Formula & Space group & Case & Method & Remark & Formation enthalpy [eV atom⁻¹] & experiment \\
\hline
rhombohedral Zr$_3$Ta$_3$Ir$_2$ & #155 & - & HSE06 & doubtful: it includes the strain energy of another functional's geometry & -0.49 & - \\
monoclinic Cs$_3$RbSn$_4$Sb$_4$ & #8 & - & r2SCAN & - & -0.43 & - \\
fergusonite YNbO$_4$ & - & - & MACE-MPA-0+D3(BJ) (machine-learned potential) & - & -3.31 & - \\
zircon-type LuVO$_4$ & #141 & - & LAK & doubtful: it includes the strain energy of another functional's geometry & -3.32 & - \\
orthorhombic TaAlSi & #31 & 2/2 SL & LAK & doubtful: it includes the strain energy of another functional's geometry & -0.19 & - \\
hexagonal MnB$_2$ & #191 & - & LDA & not the ground state & -0.30 & formation enthalpy -94.1 kJ/mol (hexagonal, 298.15 K) \\
tetragonal CaYS$_2$ & #123 & - & r2SCAN & - & -2.37 & - \\
orthorhombic YCo$_2$Ge & #63 & - & PBEsol & - & -0.51 & - \\
tetragonal Ta$_5$Cu & #123 & - & r²SCAN+SOC & doubtful: it includes the strain energy of another functional's geometry & 0.06 & - \\
orthorhombic PdPtIn$_3$Ga & #28 & 2/2 SL & r2SCAN & - & -0.50 & - \\
tetragonal La$_2$Au$_8$InAg & #115 & 1/1 SL & PET-OMat-S (machine-learned potential) & - & -0.51 & - \\
tetragonal Ti$_2$Cd & #139 & - & HSE06 & - & -0.09 & - \\
cubic RhBiS & #198 & - & HSE06 & - & -0.59 & - \\
rhombohedral PbCdSTe & #160 & - & AM05 & doubtful: it includes the strain energy of another functional's geometry & -0.35 & - \\
Pd2AlSn & Pmc21 & 1 + 1 superlattice & optB88-vdW & doubtful: it includes the strain energy of another functional's geometry & -0.60 & - \\
orthorhombic ordered MoSi$_{0.5}$Ge$_{1.5}$ & #38 & - & r2SCAN & - & -0.17 & - \\
trigonal Fe$_3$Ni$_3$C$_2$ & #150 & 1/1 SL & r²SCAN-L & doubtful: it includes the strain energy of another functional's geometry & 0.12 & - \\
monoclinic ZrSnS$_2$TeSe & #7 & 2/2 SL & rSCAN & doubtful: it includes the strain energy of another functional's geometry & -0.90 & - \\
orthorhombic La$_4$Au$_3$Ga & #25 & - & PET-OMat-S (machine-learned potential) & - & -0.76 & - \\
orthorhombic W$_2$B$_3$ & #63 & - & r²SCAN+SOC & doubtful: it includes the strain energy of another functional's geometry & -0.16 & - \\
tetragonal W$_2$RuAg & #123 & - & SCAN & doubtful: it includes the strain energy of another functional's geometry & 0.46 & - \\
cubic Ba$_2$CuAs & #225 & - & PBEsol & - & -0.56 & - \\
orthorhombic Ta$_2$Nb$_2$FePt & #65 & 2/2 SL & HSE06 & - & -0.07 & - \\
trigonal MnSeS & #156 & 1/1 SL & RPA@PBEsol & doubtful: it includes the strain energy of another functional's geometry & -0.66 & - \\